Simulation summary

- reaction PhEt* → cyclo[C(CHCH3)CHCHCHCHCH]* + H* on Ru(10-11), PhEt: ethylbenzene: optB88-vdW//rev-vdW-DF2 (remark: the same calculation in rev-vdW-DF2 missed its lab check) activation barrier relative to the adsorbed reactant 0.17 eV, transition-state energy relative to the gas-phase reactant -2.38 eV
- CH3N(C)CHCN(CH2)CH3 adsorbed on the Co (0001) facet: rev-vdW-DF2 sum of net atomic Bader charges over the adsorbate -0.89 e, work function shift on adsorption at 1 adsorbate per 0.85 nm² -1.71 eV, highest harmonic vibrational frequency of the adsorbate 3085 cm⁻¹
- halite-type Ga0.75Sc0.25N with lutetium replacing 2.08% of the host cations, fully relaxed Ga35Sc12LuN48 supercell, one special quasi-random structure: r2SCAN (remark: the same calculation in r2SCAN+rVV10 missed its lab check) total energy relative to the wurtzite structure 507.1 meV per formula unit
- bare W(110) slab, reaction Hf(NMe2)4 → C8H23HfN4* + H* (by C-H scission; Hf(NMe2)4 = tetrakis(dimethylamido)hafnium) at a full inhibitor layer of bis(dimethylamino)dimethylsilane (bound by SiMe2(NMe2)2 → SiC4H12N* + C2H6N*; 1.3 per nm²), less one molecule per cell,, 1.48 nm² slab cell, gas phase at 10 Pa: transition-state theory on rev-vdW-DF2//r2SCAN+rVV10 (remark: not checked against measurements; with estimated vibrations) Arrhenius activation energy for reaction from the adsorbed state (250 °C) 0.35 eV, log10 of the forward rate constant from the adsorbed state (s⁻¹) at 250 °C 9.8, log10 of the backward rate constant (s⁻¹) at 250 °C 4.9, log10 of the probability of reaction per gas-surface collision at 250 °C 0.0
- a-In-Ga-Zn-O (In:Ga:Zn = 2:1:1) containing an O_i defect, at a site where it rests at charge 0 as a peroxide ion, with O bonded to In at 2.25 Å, In at 2.30 Å, In at 2.63 Å, and O bonded to In at 2.18 Å, In at 2.29 Å, In at 2.30 Å, Fermi level at the conduction band minimum, against ½O2: HISS (remark: a learned potential made the glass; not checked against measurements, and a related check on crystals missed; a single hole may be bound too weakly; one site in one model; includes a lasting rearrangement of the glass) E_form, charge state -1 0.36 eV
- MgO [Fm-3m], P on O's site, charge 0, spin 1/2, about D3d symmetry, nucleus: O with 6 Mg at 2.09 to 2.10 Å, 5.95 Å from the atom with the most spin, mean of 6 alike: DD-PBE0 on HSE06 geometries ¹⁷O isotropic hyperfine coupling constant -0.51 MHz, ¹⁷O anisotropic hfi parameter (A∥ − a)/2 -0.28 MHz, e²qQ/h for ¹⁷O 0.13 MHz, atomic spin population (Voronoi partitioning) 0.001 electrons
- the first intermediate in the aqueous cleavage of the Si-O bond of Si(OH)3-OAl(OH)2(H2O) (a cluster model of a silicate of Al) by HF2⁻, 3 further explicit waters, etchant at 1 mol/L, associative path; at this point: adduct: B3LYP-D4/C-PCM length of the Si–O bond to the leaving group 1.624 Å, internuclear separation R(Si–F) of the new bond 1.816 Å, angle between the newly bound group and the leaving group at the reaction center 92 °
- 4H-SiC, iron interstitial (Fe_{i}), 4H structure, charge state -2, defect density 1e20 cm^-3, 300 K, BTE-RTA, electron-phonon scattering not included: HSE06 (partly with r2SCAN force constants) + T-matrix and Boltzmann transport (remark: the same calculation in r2SCAN missed its lab check on dopants that give free carriers; the defect's scattering is probably a little low; from a small supercell, whose images affect the defect strongly) vibrational frequency below which modes carry 50% of the phonon heat flux 2.6 THz, phonon mean free path Λ corresponding to a normalized cumulative thermal conductivity of 50% 1400 nm
- SiIN(C(CH3)(NCH(CH3)2))(CH(CH3)2) on the Co/Si-terminated CoSi(100) surface: rev-vdW-DF2 shortest interfacial N–Si bond, adsorbate N to surface Si 1.97 Å, shortest interfacial H–Co bond, adsorbate H to surface Co 1.82 Å, shortest interfacial Si–Co bond, adsorbate Si to surface Co 2.19 Å, minimum Si-Si bond length between adsorbate and surface 2.62 Å, shortest interfacial I–Co bond, adsorbate I to surface Co 2.67 Å, maximum C–C bond distance in the adsorbate 1.53 Å
- Cl adatom on Al-terminated Al3Ti(110): detailed balance with unit sticking on RPBE//rev-vdW-DF2 (remark: the same calculation in rev-vdW-DF2 missed its lab check on binding energies) base-10 logarithm of the desorption rate constant in s⁻¹ at 200 °C -21.0, base-10 logarithm of the desorption rate constant in s⁻¹ at 300 °C -14.9, base-10 logarithm of the desorption rate constant in s⁻¹ at 400 °C -10.6
- unsupported 5-cation-layer (111) slab cleaved from ferroelectric o-ZrO2 (Pca21), biaxially strained by +3%, bare surfaces, polar axis [001]: r2SCAN+rVV10 (remark: not checked against measurements; includes the effect of the field from its faces' net charge) slab excess energy over the equally strained bulk, divided by the combined area of both faces 1.590 J/m^2, relative energy (unstrained monoclinic P21/c bulk taken as zero) 576.3 meV per cation
- the gas-phase ligand exchange Ti(CH3)2Cp2 + AlH3 → TiH(CH3)Cp2 + AlH2(CH3): ωB97X-D3(BJ) distance between the newly bonded Ti and H atoms in the first product 1.68 Å, Ti-H Mayer BO (bond formed, product 1) 0.90, Hirshfeld charge q(Ti) in the first product 0.29 e, length of the new aluminum–carbon bond in the second reaction product 1.95 Å, MBO(Al–C) for the new bond in the second product 1.07, Hirshfeld charge on Al in the second product 0.52 e
- isolated neutral Ne–S atom pair, most stable electronic state found, E = 0 for the dissociated atoms: scalar-relativistic MP2 (remark: not checked against measurements) interaction energy ΔE_int at 1.4 Å 6.387 eV, interaction energy ΔE_int at 1.5 Å 4.666 eV, interaction energy ΔE_int at 1.6 Å 3.573 eV, interaction energy ΔE_int at 1.8 Å 2.438 eV, interaction energy ΔE_int at 2 Å 1.315 eV, interaction energy ΔE_int at 2.2 Å 0.642 eV
- wurtzite ZnO [P63mc], Ru on Zn's site, charge +3, spin 1/2, about Cs symmetry, nucleus: O with 1 Ru at 2.01 Å and 3 Zn at 2.06 to 2.08 Å, 2.01 Å from the atom with the most spin: HSE06 ¹⁷O HFC principal value A_ii (lowest in magnitude) 5.00 MHz, principal component of A(¹⁷O) with the second-largest magnitude 5.94 MHz, largest-magnitude principal value of the ¹⁷O hyperfine tensor -23.0 MHz, core contribution to the ¹⁷O Fermi contact term 6.40 MHz
- (101)-oriented α-cristobalite SiO2 with a single-silanol surface concentration of 4.9 × 10¹⁴ cm⁻², intact adsorbed Al2Cl6, adsorbate coverage of 0.61 per nm²: r2SCAN on r2SCAN+rVV10 geometries (remark: partly dissociated, with a bond stretched by over 18%; at best metastable, as a reacted form is lower) ΔVL on adsorption with respect to the adsorbate-free substrate 0.61 eV
- amorphous oxide with a metal composition of In:Ga:Zn = 1:3:2, In atom (bonded to 5 O; 2.63 Å from the defect) at interstitial H (charge -1; as a hydroxyl; nearest metals Zn at 2.6 Å, In at 2.6 Å, In at 2.7 Å, Ga at 3.0 Å and Ga at 3.1 Å): r2SCAN (remark: such values missed their lab check, which had only other elements; a learned potential made the glass; metals trap two of the electrons, and in HSE06 such forms are almost never as stable as charge +1) QCC C_Q for In-115 -439 MHz, η (EFG) 0.46
- orthorhombic Hf0.5Zr0.5O2(100) on amorphous SiO2, O atom (bonded to 2 Si at 1.65 Å with an angle of 113°; 1.6 Å into the amorphous SiO2 from the interface) in a stack: PBEsol ΔSCF on HSE06 geometries (remark: atoms' shifts narrowly missed their lab check; one small model of the interface; the alloy is an ordered stand-in; includes this model's interface dipole) O 1s binding energy shift with respect to the average peak position within the orthorhombic Hf0.5Zr0.5O2 1.48 eV, initial-state part of the O 1s shift (relative to the mean line inside the orthorhombic Hf0.5Zr0.5O2) 0.23 eV, final-state (screening) part of the O 1s shift (relative to the mean line inside the orthorhombic Hf0.5Zr0.5O2) 1.25 eV
- a free-standing (110) film of 8 cation layers cut from tetragonal (P42/nmc) Hf0.5Zr0.5O2, indexed on a 3.6 × 3.6 × 5.2 Å cell, Hf and Zr in alternate planes, in-plane lattice relaxed, with areas as cut, bare: one-shot HSE06 on r2SCAN+rVV10 orbitals and geometries (remark: not checked against measurements; the k-mesh can miss a band edge) ionisation energy I (mean of top and bottom faces) 8.41 eV, mean of the top- and bottom-surface EAs 3.16 eV, theoretical E_g (counting any surface states) 5.26 eV
- bare Cu(111), MoCl5 adsorbed on a full inhibitor layer of 3-hexyne (bound by hexyne → C6H9* + ½ H2; 2.7 per nm²), 1.48 nm² cell: rev-vdW-DF2//r2SCAN+rVV10 (remark: not checked against measurements) adsorption energy of the intact molecule, negative when bound -1.51 eV
- aqueous [CeF4(H2O)4], dodecahedral, singlet: B3LYP-D4/C-PCM with no outer waters maximum harmonic frequency ω_max 3839 cm⁻¹
- HfO2 [Pca21], vacancy of Hf next to a vacancy of O, charge -3, spin 1/2, on the O site with 3 Hf at a mean 2.10 Å, about C1 symmetry, nucleus: Hf with 7 O at 2.04 to 2.27 Å, 3.52 Å from the atom with the most spin: PBEsol on HSE06 geometries (remark: hardly checked against measurements for such a metal; the electron may be partly the host's own; the orbital term is left out, and may be large; the isotropic part lacks core polarization) Hf-177 isotropic HFCC 31.5 MHz, axial part (A∥ − A_iso)/2 of the ¹⁷⁷Hf hyperfine tensor 0.69 MHz
- cleavage of the Ge–O bond by HF in water for the Ge(OH)3-OSiH3 cluster model of oxidized SiGe, 3 additional explicit water molecules, 1 M etchant, associative mechanism: r2SCAN-D4/SMD//B3LYP-D4 (remark: this method missed its lab check; the change with temperature is unreliable) log10 of the pseudo-first-order Eyring rate constant per bond in s⁻¹ at 80 °C and 1 mol/L etchant 7.4
- sinoite (Si2N2O), antimony replacing silicon (Sb_{Si}), ground-state configuration in each charge state: HSE06 (remark: not checked against measurements) (0/-1) thermodynamic transition level above the valence band edge 3.27 eV, pressure coefficient of the (0/-1) transition level relative to the valence band maximum 25 meV/GPa, pressure coefficient of the depth of the (0/-1) charge transition level below the conduction band edge 33 meV/GPa
- wurtzite GaN [P6_3mc], gallium-site vacancy (V_{Ga}), charge 0, spin 3/2, about C3v symmetry, nucleus: Ga with 4 N at 1.91 to 1.97 Å, 1.91 Å from the atom with the most spin, mean of 3 alike: DD-PBE0 on HSE06 geometries (remark: the isotropic part lacks core polarization) ⁶⁹Ga isotropic hyperfine coupling -26.2 MHz, Ga-69 dipolar hyperfine constant A_dip (A∥ = A_iso + 2A_dip) 0.39 MHz
- reaction NiCp(NO)(g) + AlH(CH3)2(g) → NiAl(s) + CpH(g) + HCN(g) + CO(g) + 5/2 H2(g): optB88-vdW//rev-vdW-DF2 (remark: this method missed its lab check, putting depositions too far uphill) ZPE-uncorrected reaction energy (electronic energies only) -0.35 eV, reaction free energy ΔG(T = 200 °C, p_i = 1 bar for each gas) -2.76 eV, reaction free energy ΔG(T = 300 °C, p_i = 1 bar for each gas) -3.18 eV, reaction free energy ΔG(T = 400 °C, p_i = 1 bar for each gas) -3.60 eV
- Ir [Fm-3m], substitutional osmium atom (Os_{Ir}): r2SCAN + defect scattering theory (remark: spin-orbit coupling would change it) specific residual resistivity (dilute limit) 0.481 μΩ cm per at.%
- otherwise H-covered Si0.5Ge0.5(001)-2×1, strained to the lattice of Si (−2.0%), reaction Ge2H6(g) → GeH3* + GeH3* (dissociative adsorption) at the two atoms of one dimer (bare Ge and bare Ge), 2.36 nm² cell: RPBE//r2SCAN+rVV10 (remark: r2SCAN+rVV10 missed its lab check on barriers; one random arrangement of the alloy) activation barrier relative to the adsorbed state 0.83 eV, TS energy vs. separated reactants 1.12 eV, overall energy barrier (largest rise from any state to a later one) 1.12 eV
- amorphous In-Ga-Zn oxide (In:Ga:Zn = 2:1:2), O atom (bonded to 1 In, 1 Ga and 2 Zn; 2.94 Å from the defect) at an O vacancy holding one H (charge +1; as H on metal; the missing O was bonded to 1 In and 2 Ga; nearest metals Ga at 2.1 Å, Ga at 2.4 Å, In at 2.7 Å, Zn at 3.2 Å and Zn at 3.2 Å): LAK on r2SCAN geometries (remark: such values missed their lab check; a learned potential made the glass) ¹⁷O quadrupole coupling constant (C_Q) 3.16 MHz
- Ge dangling bond back-bonded to three O atoms near the GeO2/Ge(001) interface, within non-crystalline GeO2, 3.6 Å from interface no. 2: HSE06 (remark: one site in one model) total spin magnetisation in charge state -1 0.00 μB, nearest-neighbor distance of the Ge atom, to O, charge state -1 1.858 Å, IAO partial charge on Ge (charge state -1) 0.80 e
- an isolated pair of neutral P atoms, lowest electronic state found, relative to the separate atoms: scalar-relativistic ωB97M-V (remark: not checked against measurements) interaction energy ΔE_int at 0.125 Å 11337.6 eV, interaction energy ΔE_int at 0.15 Å 8303.5 eV, interaction energy ΔE_int at 0.2 Å 4821.0 eV, interaction energy ΔE_int at 0.25 Å 3030.5 eV, interaction energy ΔE_int at 0.3 Å 2042.5 eV, interaction energy ΔE_int at 0.35 Å 1465.7 eV
- gas-phase dissociative electron attachment e⁻ + iBu → C3H6 + CH3⁻, parent molecule: isobutyl radical: CCSD(T)//ωB97X-D3(BJ) (remark: not checked against measurements) thermodynamic energy threshold E_thr at 0 K 0.84 eV
- CHCO* → CH* + CO* on Rh(211): RPBE//rev-vdW-DF2 (remark: not checked against measurements) energy of reaction with all species adsorbed separately -1.05 eV